Computed values

WMo2S5Te [Cm] by rVV10 (remark: doubtful) -> electron effective mass 0.68 m0
orthorhombic NbCaO3(001) surface, 10.9 Å film by PBEsol -> density of states within about 0.2 eV of the Fermi energy 0.331 states/eV per atom
KLiCu2Cl4 [I222], (001) surface, 8.0 Å film by HISS -> theoretical minimum direct energy gap 4.757 eV
VTi2ZrN4 [#22], Va_{Ti}[0] defect (site 1 of 2), 32-atom cell, from the pure elements by r2SCAN+rVV10 (remark: doubtful: it includes the strain energy of another functional's geometry) -> ΔEf 3.41 eV
ordered Ga0.4Al0.6N [#12] by PET-OMat-S (machine-learned potential) -> bulk modulus K 232 GPa
Ni2PtAgCu4 [Pmm2] by SevenNet-l3i5 (machine-learned potential) -> heat of formation 0.03 eV per atom
NbTi2Mg(110) surface [#123], 4.7 Å film by optB88-vdW -> work function φ 4.06 eV
GeSb2Se4 [#160], Sb_{i}[0] defect, 28-atom cell, from the pure elements by PET-OMAD-S (machine-learned potential) (remark: doubtful: it includes the strain energy of another functional's geometry) -> ΔEf 1.47 eV